Simulation summary

crystal	space group	case	functional	remark	result
amorphous HfO₂ surface with an F coverage of 6.7 nm⁻²	-	ligand transfer F* + Hhfac → hfac* + HF, which hands hfac to a top Hf atom (originally bonded to 5 F and 1 O), simulation cell with a 1.19 nm² cross-section parallel to the surface	HSE06-D3(BJ)//r2SCAN+rVV10	r2SCAN+rVV10 missed its lab check on barriers; a higher saddle may lie on the way; a lower path may exist; a more strongly bound state lies off this path; one patch of a glass that a learned potential made; the barrier may be largely the molecule's release from another site; the surface is metastable, as it has a lower form	overall barrier (largest rise from any state to a later one, desorption included) 1.08 eV
amorphous In-Ga oxide (In:Ga = 1:1)	-	O atom (neighbours Ga at 1.83 Å (which has 4 O), Ga at 1.92 Å (4 O), Ga at 1.96 Å (3 O); 3.3 Å from the defect) at an O vacancy (charge 0; the missing O was bonded to 3 In and 1 Ga; nearest metals Ga at 1.6 Å, In at 2.1 Å, In at 2.6 Å, In at 2.6 Å and Ga at 3.6 Å)	LAK ΔSCF on r2SCAN geometries	not checked against measurements; a learned potential made the glass	core-level O 1s binding-energy shift (relative to its element's mean in the defect-free film) 0.83 eV
the reactant complex of the gas-phase oxidative addition MoHCp(CO)2 + HCl → MoH2CpCl(CO)2	-	singlet	ωB97X-D3(BJ)	-	entropy at 298 K and 1 bar relative to the separated reactants -132.1 J/(mol K); total Hirshfeld charge on the first reactant's atoms -0.19 e
first intermediate in the aqueous cleavage of the Si-O bond of SiF2-O in the ring SiF2O(SiH2O)3 (a cluster model of SiO2) by H3PO4	-	3 further explicit waters, etchant at 1 mol/L, associative path; at this point: adduct	ωB97M-V/SMD//B3LYP-D4	-	Si-O Wiberg bond order (bond to the leaving group) 0.70; intrinsic atomic orbital charge on the central Si 1.97 e; intrinsic atomic orbital charge on the leaving O -1.02 e
GaAs (gallium(III) arsenide)	-	O–Ga defect pair (O_As–Ga_As), charge +1, atom: O with 3 Ga at 1.98 to 2.01 Å, part of the defect	PBEsol ΔSCF on r2SCAN geometries	such values missed their lab check; the ground state's spin is unsure; one k-point can split like atoms by about 0.3 eV; less sure, as charge may have moved towards the hole	core-level O 1s binding-energy shift (relative to O on As's site at charge +1) -0.09 eV
beta-gallium(III) oxide	-	As on the Ga site (As_Ga), Ga site surrounded by 4 O atoms averaging 1.84 Å away, m_tot(q = +2) = 0 μB, m_tot(q = +1) = 1 μB	r2SCAN	one charge is never the lowest (negative U); the host also self-traps holes; such barriers missed their lab check, and real ones can be far lower	classical capture barrier from the configuration-coordinate curves (hole capture at charge +1) 0.08 eV
diffusion of the N self-interstitial along the Σ13 (510)[001] symmetric tilt grain boundary in rock-salt TiN	-	-	RPBE	not checked against measurements	segregation energy from the same defect in bulk TiN (negative if bound) -4.33 eV
anatase (titania)	-	Cr on the Ti site (Cr_Ti), charge 0, spin 1, about C2v symmetry, nucleus: Ti with 6 O at 1.94 to 1.98 Å, 3.75 Å from the atom with the most spin, mean of 2 alike	PBEsol on HSE06 geometries	hardly checked against measurements for such a metal	isotropic ⁴⁷Ti hyperfine coupling a 0.78 MHz; axial ⁴⁷Ti hyperfine coupling b (A∥ = a + 2b) -0.12 MHz
F⁺ fragment ion production via e⁻ + NbF₃Cl₂ → NbF₂Cl₂ + F⁺ + 2e⁻ in the gas phase	-	-	CCSD(T)//ωB97X-D3(BJ)	not checked against measurements	thermochemical threshold energy at 0 K 22.23 eV
Ru (ruthenium metal)	P6₃/mmc, no. 194	Cu randomly substituted for Ru, concentration of 12.0 per 100 host sites, no thermal vibrations, isotropic average	LDA + Kubo-Greenwood on PBEsol geometries	-	residual resistivity 48.2 μΩ cm; residual resistivity per defect concentration 4.0 μΩ cm per % of sites
gaseous RuCl2(CO)4	-	name: tetracarbonyldichlororuthenium	binary-encounter-Bethe (BEB) theory on G0W0 levels//ωB97X-D3(BJ)	not checked against measurements	total electron-impact ionization cross section at 70 eV 23.9 Å²; total electron-impact ionization cross section at 100 eV 23.7 Å²; total electron-impact ionization cross section at 200 eV 19.5 Å²; total electron-impact ionization cross section at 500 eV 11.8 Å²; total electron-impact ionization cross section at 1000 eV 7.24 Å²
Pca2₁ Hf₀.₅Zr₀.₅O₂ with 6.25% La on cation sites and 3.12% Cl on anion sites	-	cell relaxed to zero stress, single Hf₁₅Zr₁₅La₂O₆₂Cl₂ SQS, lowest-energy polarization inversion path found with no imposed uniformity, 32 f.u.	HSE06 on r2SCAN+rVV10 geometries	-	calculated band gap (at the transition state) 5.15 eV
surface reaction Zn(C₂H₅)₂_ads → Zn(C₂H₅)_ads + C₂H₅_ads on Mo(110) with a Cl precoverage of 8.0 × 10¹⁴ atoms/cm²	-	1.12 nm² of surface per periodic cell	rev-vdW-DF2	this method missed its lab check on clean surfaces' barriers; the saddle has no imaginary mode on a rigid slab; the layer rearranges into a higher form than its reference, and a lower one may exist	energy of the transition state relative to the gas-phase reactant -0.29 eV; energy of the transition state less that on the clean surface, both relative to the gas 1.36 eV
clean m-ZrO₂(001)	-	S atom (in C2H5S; bonded to C, and to 2 Zr of the surface) of reacted EtSH (split into C2H5S (on Zr) and H (on O)), 0.93 nm⁻² coverage	HSE06 ΔSCF on r2SCAN+rVV10 geometries	not checked against measurements; the surface is metastable, as it has a lower form; other products may be lower	core-level S 2p3/2 binding-energy shift (relative to S bonded to H and C in gaseous EtSH) -2.03 eV
*CH₃CHCHN(CH₃)CH₃ decomposition to *N(CH₃)₂ + *CH₃CHCH over the Ni/Si-terminated (010) facet of NiSi (lattice constants b < a < c)	-	-	rev-vdW-DF2	this method missed its lab check	activation barrier from the adsorbed reactant 0.76 eV; energy of the transition state relative to the gas-phase reactant -1.21 eV
Si (silicon)	-	Te–Au defect pair (Te_Si–Au_Si), charge 0, spin 1/2, about Cs symmetry, nucleus: Te with 3 Si at 2.56 to 2.57 Å and 1 Au at 2.75 Å, part of the defect, 2.75 Å from the atom with the most spin	DD-PBE0 on HSE06 geometries	the isotropic part lacks core polarization	isotropic ¹²⁵Te hyperfine coupling a 58.4 MHz; axial ¹²⁵Te hyperfine coupling b (A∥ = a + 2b) 2.24 MHz
product complex of the gas-phase silylation Sc(Me-amd)3 + SiH4 → Sc(Me-amd)2(SiH3) + HMe-amd	-	singlet; HMe-amd: N,N'-dimethylacetamidine, Me-amd: N,N'-dimethylacetamidinate	PBE0-D3(BJ)//ωB97X-D3(BJ)	not checked against measurements	enthalpy at 298 K relative to the separated reactants 50.8 kJ/mol
Al replacing one Sn atom in isolated 1L puckered SnSe	-	-	HSE06	not checked against measurements	formation energy when neutral (from fcc Al and α-Sn) -0.15 eV
bare Cu(111)	-	one impact of a neutral 25 eV Xe atom, incident along the normal, on a line that passes 0.71 Å from Cu at the top and 1.90 Å from Cu at the top, slab at 0 K, at the moment of the greatest force on the projectile	PBEsol on r2SCAN geometries	not checked against measurements; one trajectory, not a mean	potential energy (relative to the slab at rest and the projectile far away) 8.43 eV
cuprite (copper(I) oxide)	-	vacancy–N defect pair (Vac_O–N_O), charge 0, Cs but nearly C2v symmetry, local vibrational mode: the 2nd highest of 3	r2SCAN	its lab check passed, but had no case like this; a nearby empty level may soften the modes too much	isotope shift of the harmonic wavenumber (¹⁵N in place of ¹⁴N at the defect's N) -17.7 cm-1
Ga-Zn-O in the amorphous phase (Ga:Zn at. ratio 1:1)	-	O atom (bonded to 2 Ga and 1 Zn; 3.06 Å from the defect) at an O vacancy with one H 2.2 Å away (charge -1; as H on metal; the missing O was bonded to 1 Ga and 3 Zn; the metals nearest to the vacant site are Ga at 1.5 Å, Zn at 1.7 Å, Zn at 1.8 Å, Zn at 2.0 Å and Ga at 3.3 Å)	LAK on r2SCAN geometries	such values missed their lab check; a learned potential made the glass; metals trap two of the electrons	quadrupole coupling C_Q of ¹⁷O 4.77 MHz
α-cristobalite SiO2(101) with 4.9 single silanols per nm²	-	band of the Si-O stretch of O bonded to Hf and Si (mixed with the Hf-O stretch of O bonded to Hf and Si; one mode per cell) at the reacting site before the step Hf-O-H* + InMe3 → Hf-O-InMe2* + CH4 (earlier: HfCl4 binds at O-H and loses Cl as HCl, then H2O replaces the grafted group's Cl with OH, releasing HCl (three times)), 1.6 nm² cell	r2SCAN+rVV10	not checked against measurements	infrared intensity (per cell, field normal to the surface) 380 km/mol
ZnO (zinc(II) oxide)	-	Ru on the Zn site (Ru_Zn), spin state with total moment 5 μB for defect charge +1 and 4 μB for defect charge 0	HSE06	such values missed their lab check	relaxation energy (charge +1, from the geometry of charge 0) 0.86 eV; Huang Rhys factor (charge +1, from the geometry of charge 0) 25; effective phonon energy (charge +1, along the +1/0 configuration coordinate) 30 meV; relaxation energy (charge 0, from the geometry of charge +1) 0.79 eV; Huang Rhys factor (charge 0, from the geometry of charge +1) 24; effective phonon energy (charge 0, along the +1/0 configuration coordinate) 28 meV
(001)-oriented ferroelectric KNbO₃ film (P4mm) sandwiched between short-circuited nickel-terminated NiAl(001) electrodes	-	16 cation planes thick, ending in NbO2 below and KO above, CsCl-type NiAl strained to fit the film, abrupt single-domain model, polarized toward the top interface, reached by spontaneous reversal from the opposite polarity, at the interface that the polarization points toward	r2SCAN+rVV10	not checked against measurements	areal density of contacts from the film's O to the electrode's Ni 6.3 per nm²; shortest length of contacts from the film's O to the electrode's Ni 2.02 Å; mean length of contacts from the film's O to the electrode's Ni 2.02 Å; areal density of contacts from the film's K to the electrode's Ni 31.7 per nm²; shortest length of contacts from the film's K to the electrode's Ni 2.52 Å; mean length of contacts from the film's K to the electrode's Ni 3.35 Å
hexagonal lanthana	P3̄m1, no. 164	Ti on the La site (Ti_La), spin magnetic moments of 1 and 0 μB in charge states 0 and -1, respectively, metastable in charge state 0	r2SCAN	the spin is unsure; one vibration describes it poorly; from an extrapolated curve; such values missed their lab check	Huang Rhys factor (charge -1, from the geometry of charge 0) 50
CH2OH adsorbed on Ir(211) precovered with 1.6 (Cp) per nm²	-	1.82 nm² cell	optB88-vdW//rev-vdW-DF2	the same calculation in rev-vdW-DF2 missed its lab check on clean surfaces; an adsorbed state may be short-lived; the clean surface's cell may differ in width	change in adsorption energy from the clean surface (positive if weaker) 0.15 eV
C	Fd-3m	Al on C's site next to O on C's site, charge 0, spin 1/2, about Cs symmetry, nucleus: O with 2 C at 1.45 Å and 1 Al at 1.71 Å, part of the defect, 2.09 Å from the atom with the most spin	DD-PBE0 on HSE06 geometries	-	isotropic ¹⁷O hyperfine coupling a -182 MHz; axial ¹⁷O hyperfine coupling b (A∥ = a + 2b) -12.9 MHz; quadrupole coupling eQVzz/h of ¹⁷O -10.9 MHz; net spin on the atom (in its Voronoi cell) 0.090 electrons
(111) BaTiO₃/CaTiO₃ perovskite SL	-	1:1 layering, zero stress, R3, pc axes labelled a ≤ b ≤ c	PBEsol on r2SCAN+rVV10 geometries	not checked against measurements	mean Born effective charge of Ba along a 2.73 e; mean Born effective charge of Ba along b 2.73 e; mean Born effective charge of Ba along c 2.73 e; mean Born effective charge of Ca along a 2.57 e; mean Born effective charge of Ca along b 2.57 e; mean Born effective charge of Ca along c 2.57 e
CH₃N(ads) → CH₂N(ads) + H(ads) on Al-terminated NiAl(100)	-	-	rev-vdW-DF2	-	C-H distance in the transition state (breaking bond) 1.63 Å; magnitude of the transition state's imaginary frequency (rigid slab) 619 cm-1; net Bader charge on the adsorbate in the transition state -1.66 e; zero-point correction to the forward barrier -0.15 eV
fluorinated rutile SnO2(110), with 4.7 terminal F and 4.7 bridging F per nm²	-	band of the symmetric Sn-F stretch of F bonded to two Sn (6 modes per cell), cell covering 1.3 square nanometres	PBEsol	-	mean length of the stretching bonds 2.095 Å
the reaction RhCp(CO)2(g) + 11/12 O3(g) → Rh(s) + 3/4 CpH(g) + 5/4 CO2(g) + 2 CO(g) + 1/4 H2O(g)	-	-	rev-vdW-DF2	this method missed its lab check, putting depositions too far uphill	electronic reaction energy -5.55 eV; reaction free energy with each gas at 1 bar (200 °C) -7.16 eV; reaction free energy with each gas at 1 bar (300 °C) -7.48 eV; reaction free energy with each gas at 1 bar (400 °C) -7.80 eV
alpha-Al2O3	R-3c	C on O's site next to Si on Al's site, charge +1, spin 1, about C1 symmetry, nucleus: Si with 5 O at 1.78 to 1.92 Å and 1 C at 1.83 Å, part of the defect, 1.83 Å from the atom with the most spin	PBEsol on HSE06 geometries	-	net spin on the atom (in its Voronoi cell) 0.009 electrons